Calculated properties

Task: estimate the r2SCAN on HSE06 geometries result for a defect pair of a Ge-for-Al substitution and a Ge-for-Al substitution in w-AlN (charge +1, spin 1/2, about Cs symmetry, nucleus: N with 3 Al at 1.87 to 1.91 Å and 1 Ge at 1.96 Å, 1.96 Å from the atom with the most spin) (remark: this charge is never the stable one).
Answer: ¹⁴N nuclear quadrupole coupling constant 1.52 MHz and spin density integrated over the atom's Voronoi cell 0.133 electrons

Task: estimate the HSE06 on r2SCAN geometries result for an O atom (bonded to 4 In; 3.42 Å from the defect) at interstitial H (charge -1; as a hydroxyl; nearest metals In at 2.6 Å, In at 3.0 Å, In at 3.0 Å, In at 3.3 Å and In at 3.3 Å) in indium zinc oxide (amorphous, 5 In per 1 Zn) (remark: such values missed their lab check; a learned potential made the glass; the structure isn't a minimum in HSE06; it may ionize in a larger cell; metals trap two of the electrons, and in HSE06 such forms are almost never as stable as charge +1; includes a lasting rearrangement of the glass; the sign means little, as η is near 1).
Answer: ¹⁷O C_Q 1.85 MHz

Task: estimate the GGA-PBEsol result for the band of the O-H stretch of OH bonded to two Al (3 modes per cell) at the reacting site after the step O-H* + HfI4 → O-HfI3* + HI on hydroxylated alpha-Al2O3 (0001) carrying 15.3 × 10¹⁴ bridging OH/cm² (lateral cell size 1.4 nm²) (remark: the product may have lower forms).
Answer: mean length of the bonds involved in the stretch 0.973 Å

Q: What does TASK on r2SCAN geometries give for BAs (F-43m) at a substitutional Si doping level of 5.7×10²⁰ cm⁻³ (B-site dopant fraction x = 1.56%) (periodic dopants in the neutral charge state, lattice vectors of the r2SCAN-relaxed undoped host, spin-orbit effects omitted) (remark: not checked against measurements)?
A: The doped-to-undoped band velocity ratio at the Fermi surface, corrected for supercell band folding is 0.99, the spectral weight retained by the unfolded band at EF is 95 %, the Si-projected weight of the band at EF is 2.9 % and the pre-doping band weight on the replaced atom at EF is 0.7 %.

Task: estimate the HSE06 on r2SCAN+rVV10 geometries result for layered hexagonal GaN co-doped with 8.33 cat% Zn and 8.33 cat% Ti, held flat (lattice-matched in plane to wurtzite (0001), biaxially strained by +2%, one SQS supercell (Ga40Zn4Ti4N48)) (remark: not checked against measurements).
Answer: energy relative to the wz film 380.9 meV per formula unit

Task: estimate the PBEsol ΔSCF on r2SCAN+rVV10 geometries result for a Hf atom (bonded to 3 N and 5 C) of intact adsorbed HfCp(NMe2)3 on clean (110)-oriented GaAs surface (θ = 0.74 nm⁻²) (remark: its lab check passed, but had no case like this; its calibration, in a metal, may not carry over; less sure for a transition metal in a compound).
Answer: EB(Hf 4f7/2) (adsorbate-free surface E_vac = 0, calibrated to one experimental line) 20.76 eV

Task: estimate the rev-vdW-DF2 result for chlorine transfer from adsorbed SiCl2F2 to the Si-terminated HfSi(210) surface (b < c < a setting) to form adsorbed SiClF2 (remark: not checked against measurements).
Answer: ΔE of reaction with adsorbates at infinite separation -1.79 eV

Task: estimate the ωB97M-V//ωB97X-D3(BJ) result for the gas-phase addition WOF4 + SiH3N(CH3)2 → W(N(CH3)2)(SiH3O)F4 (remark: not checked against measurements).
Answer: H(TS) − H(separated reactants) at 298 K on the singlet (S = 0) surface 14.5 kJ mol⁻¹

Task: estimate the BEEF-vdW on rev-vdW-DF2 geometries result for an ordered monolayer of the alcohol C12H26O (R-OH → RO* + ½ H2, R = dodecyl) on unfunctionalized TiN(100) (molecular coverage 4.48 nm⁻², 2 per periodic cell) (remark: not checked against measurements).
Answer: per-molecule reaction energy ΔEr (from the uncoated surface and gaseous reactant, ΔEr < 0 favorable) -1.95 eV and work function Φ of the uncoated substrate 3.14 eV

Task: estimate the HSE06 ΔSCF on r2SCAN+rVV10 geometries result for a surface Hf atom (bonded to 6 O, and to F of the adsorbate; 1.2 Å below the adsorbate-free surface's top heavy atom) beside intact adsorbed SiF4 on monoclinic HfO2(001) hydroxylated to 7.6 bridged OH groups/nm² (θ = 0.95 nm⁻²) (remark: its lab check passed, but had no case like this; less sure for a transition metal in a compound).
Answer: EB(Hf 4f7/2) − EB(substrate Hf 4f7/2) 0.39 eV

Q: What does GGA-PBEsol give for the band of the O-H stretch of OH bonded to Hf and Si (one mode per cell) at the reacting site after the step Hf-O-H* + GaMe3 → Hf-O-GaMe2* + CH4 (earlier: HfCl4 binds at O-H and loses Cl as HCl, then H2O replaces the grafted group's Cl with OH, releasing HCl (three times)) on α-cristobalite SiO2(101) with 4.9 single silanols per nm² (1.6 nm² cell) (remark: the product may have lower forms)?
A: The mean length of the bonds involved in the stretch is 0.989 Å.

Q: What does r2SCAN+rVV10//rev-vdW-DF2 give for the reaction Sc(Me-amd)3(g) + 1/2 Si2H6(g) → ScSi(s) + 3 C2H4(g) + 6 HCN(g) + 6 H2(g) (Me-amd: N,N'-dimethylacetamidinate) (remark: this method missed its lab check, putting depositions too far uphill)?
A: The electronic energy of reaction is 15.76 eV, the thermodynamic driving force as ΔG of reaction at 200 °C, each gas at 1 bar is 4.98 eV, the thermodynamic driving force as ΔG of reaction at 300 °C, each gas at 1 bar is 3.10 eV and the thermodynamic driving force as ΔG of reaction at 400 °C, each gas at 1 bar is 1.20 eV.

Task: estimate the RPBE//r2SCAN+rVV10 result for the initially clean (100) surface of ZrN after 4.8 N per nm² have each been replaced by 2 O (lateral cell area of 0.84 nm²) (remark: a rebuilt layer, which a real surface needn't reach).
Answer: work function 3.25 eV and Δφ vs. the unmodified surface 1.12 eV

Task: estimate the r²SCAN result for an O atom (bonded to 3 Ga; to 3 Ga and 1 Zn without the defect; 2.32 Å from the defect) at an O vacancy holding one H (charge +1; as H on metal; the missing O was bonded to 1 Ga and 3 Zn; nearest metals Zn at 1.6 Å, Ga at 2.3 Å, Zn at 2.5 Å, Ga at 3.0 Å and Zn at 3.2 Å) in amorphous In-Ga-Zn oxide (In:Ga:Zn = 1:3:6) (remark: not checked against measurements; a learned potential made the glass; without the cell's charged background, about 0.2 eV higher per unit of positive charge; with the core hole its sign may differ).
Answer: initial-state ΔBE(O 1s) vs. the O mean in the defect-free film 0.88 eV and initial-state O 1s core-level shift (CLS) from the same atom's binding energy in the pristine structure 0.01 eV

Q: What does optB88-vdW on rev-vdW-DF2 geometries give for an ordered monolayer of the silanetriol C12H25F3O3Si (O-H* + R-Si(OH)3 → O-Si(OH)2R* + H2O, R = 12,12,12-trifluorododecyl) on 4H-SiC(0001), with one OH on each top Si atom (remark: not checked against measurements; on the hexagonally stacked one of this polytype's two terraces; the silanes aren't cross-linked; a small difference, which magnifies errors)?
A: The incremental reaction energy per added molecule (3.49 → 4.07 nm⁻², negative if exothermic) is -1.6 eV and the incremental reaction energy per added molecule (4.07 → 4.88 nm⁻², negative if exothermic) is 2.5 eV.

Task: estimate the LC-ωPBE-D3(BJ)/SMD//B3LYP-D4 with no outer waters result for the aqueous conversion of [Ce(H2P2O7)(H2O)7]⁺ (capped square antiprismatic, doublet, ligand bound by 2 phosphoryl O, protonated at phosphoryl O ×2) to [Ce(H2P2O7)(H2O)6]⁺ (square antiprismatic, doublet, ligand bound by 2 phosphoryl O, protonated at phosphoryl O ×2) (balanced by liquid water; ligand, in any protonation state: pyrophosphate) (remark: not checked against measurements).
Answer: ΔG° at 25 °C -5.4 kJ mol⁻¹

Task: estimate the r2SCAN ΔSCF result for a defect pair of a Zn-for-In substitution and a Ga-for-In substitution in c-In2O3 (charge -1, on the In site with 6 O at 2.18 Å and the In site with 6 O at 2.13 to 2.23 Å, atom: O with 1 Ga at 1.99 Å, 2 In at 2.12 to 2.19 Å and 1 Zn at 2.30 Å, 2.0 Å from the defect) (remark: such values missed their lab check).
Answer: O 1s core-level shift (CLS) referenced to the ideal bulk crystal -0.76 eV, initial-state contribution to the O 1s core-level shift relative to the perfect crystal -0.76 eV and final-state contribution to the O 1s core-level shift relative to the perfect crystal 0.00 eV

Task: estimate the r²SCAN result for an O atom (bonded to 1 In, 1 Ga and 1 Zn; 3.68 Å from the defect) at interstitial H (charge +1; as a hydroxyl; nearest metals Zn at 2.5 Å, In at 2.7 Å, Zn at 2.7 Å, In at 2.8 Å and In at 3.5 Å) in amorphous InGaZnO_x (In/Ga/Zn molar ratio 2/1/2) (remark: such values missed their lab check; a learned potential made the glass; includes a lasting rearrangement of the glass).
Answer: ¹⁷O C_Q 4.57 MHz and η (EFG) 0.78

Q: What does ωB97X-D3(BJ) give for the gas-phase protolysis W(OH)2Cl3 + H2O → W(OH)3Cl2 + HCl?
A: The length of the newly formed W–O bond in the first product is 1.86 Å, the W-O Mayer BO (bond formed, product 1) is 1.21, the Hirshfeld charge of W in the first product is 0.72 e, the interatomic distance R(H-Cl) of the newly created bond in the second product is 1.28 Å and the BO_Mayer(H–Cl) of the new bond in product 2 is 0.99.

Task: estimate the HSE result for a defect pair of a Si antisite on the N site and a Mg-for-Si substitution in beta-N4Si3 (charge -2, spin 1/2, on the N site with 3 Si at a mean 1.74 Å, about Cs symmetry, nucleus: N with 2 Si at 1.65 to 1.66 Å and 1 Mg at 1.95 Å, 2.8 Å from the atom with the most spin, mean of 2 alike).
Answer: nitrogen-14 hyperfine interaction tensor eigenvalue closest to zero 11.2 MHz, intermediate-magnitude principal value of the ¹⁴N hyperfine tensor 11.3 MHz, largest-magnitude principal value of the ¹⁴N hyperfine tensor 19.1 MHz and core-polarization correction to the ¹⁴N Fermi-contact hyperfine coupling -2.28 MHz

Task: estimate the transition-state theory on HSE06-D3(BJ)//r2SCAN+rVV10 with a CCSD(T) cluster correction result for the reaction Si-H* + BMe3 → Si-BMe2* + CH4 (ligand exchange on a hydrogen-ended surface) on H-terminated Si(100)-(2×1) with one H per dimer atom (periodic cell with a 1.18 nm² cross section) (remark: not checked against measurements).
Answer: log10 of the reaction rate per free site (s⁻¹) from the gas phase at 1 Torr and 100 °C -12.2, log10 of the reaction rate per free site (s⁻¹) from the gas phase at 1 Torr and 200 °C -9.6, log10 of the reaction rate per free site (s⁻¹) from the gas phase at 1 Torr and 300 °C -7.9, log10 of the reaction rate per free site (s⁻¹) from the gas phase at 1 Torr and 400 °C -6.7, log10 of the rate constant (s⁻¹) for reaction from the adsorbed state at 100 °C -5.5 and log10 of the rate constant (s⁻¹) for reaction from the adsorbed state at 200 °C -2.1

Q: What does ωB97X-D3(BJ) give for the product complex of the gas-phase ligand exchange MoBr4 + AlI3 → MoBr3I + AlBrI2 (triplet)?
A: The ΔS with respect to the free reactants at 298 K and 1 bar is -170.2 J/(mol K), the r(Br–Al) for the extra bond linking the two reactants is 2.43 Å, the Br–Al Mayer BO (additional inter-reactant bond) is 0.61, the Hirshfeld group charge Q of the atoms originating from the first reactant is 0.07 e and the total spin population on the atoms of the first reactant is 1.92.

Task: estimate the HSE result for N_O point defect close to the interface of amorphous HfO2 on amorphous InGa3Zn2O8 (5.5 Å deep in the a-HfO2 layer measured from interface 1, bonded to 4 Hf) (remark: one site in one model; a metastable level; includes a wider rearrangement of the stack; not converged with the cell's size; this method missed its lab check; includes rebonding).
Answer: mass-weighted displacement ΔQ between charge states +4 and +3 13.1 amu^½ Å

Task: estimate the HSE result for an N atom (bonded to 3 Si at 1.72 to 1.76 Å; 3.4 Å from the defect's centre; 3.9 Å into the amorphous Si4O5N2 from the interface) at an N dangling bond (backed by two Si) with added F (charge 0; 3.7 Å into the amorphous Si4O5N2 from the interface) in a stack of Si4O5N2-covered Si(001) (remark: one small model of the interface).
Answer: ground-state IAO charge of N -1.13 e